crystal & symmetry & theory & remark & result \\
\hline
AgCd2GaTe4 & I-42m & DFT-PBEsol & - & lattice constant a 6.382 Å; lattice constant c 12.58 Å; density 5.918 g/cm³; mean distance to the nearest neighbour 2.696 Å \\
PdHF$_{6}$ & C2/m & DFT (LDA) & doubtful: it includes the strain energy of another functional's geometry & formation energy -1.35 eV/atom \\